Formula  Space group  Theory  Remark  Result
VNiPt  Imm2  DFT (r2SCAN)  -  imaginary dielectric function ε$_2$ (interband only) at 0.5 eV 38; imaginary dielectric function ε$_2$ (interband only) at 0.75 eV 36; imaginary dielectric function ε$_2$ (interband only) at 1 eV 35; imaginary dielectric function ε$_2$ (interband only) at 1.25 eV 34; imaginary dielectric function ε$_2$ (interband only) at 1.5 eV 36; imaginary dielectric function ε$_2$ (interband only) at 2 eV 41
Sr2CoHfO6  P4/mmm  r²SCAN+U  metallic, and in good metals electrons carry most of the heat  K/G 1.66; longitudinal wave velocity 6.69 km/s; speed of sound (transverse waves) 3.87 km/s; average sound velocity 4.29 km/s; Debye characteristic temperature 548 K; lower limit of lattice thermal conductivity 1.5 W/mK
tetragonal B1 Cu1 Ir2 Y1  P4/mmm  DFT (r2SCAN)  -  closest Cu–B contact distance 2.08 Å; closest Ir–B contact distance 2.09 Å; closest Y–Ir contact distance 2.95 Å
CuMgIn$_4$S$_8$  R3m  DFT (r2SCAN)  -  mean atoms-in-molecules (AIM) basin volume for Cu 14.7 Å3; mean atoms-in-molecules (AIM) basin volume for Mg 5.6 Å3; mean atoms-in-molecules (AIM) basin volume for In 15.9 Å3; mean atoms-in-molecules (AIM) basin volume for S 27.3 Å3